{"compound": "Y4Co7Sn6", "space_group": "Im-3m", "method": "DFT-r2SCAN", "Y 4d electron count per atom (filled states)": 2.4, "normalized first moment of the occupied Y 4d projected density of states about E_F [eV]": -2.36, "Co 3d electron count per atom (filled states)": 7.8, "normalized first moment of the occupied Co 3d projected density of states about E_F [eV]": -2.10, "Sn 5s electron count per atom (filled states)": 1.4, "normalized first moment of the occupied Sn 5s projected density of states about E_F [eV]": -7.82}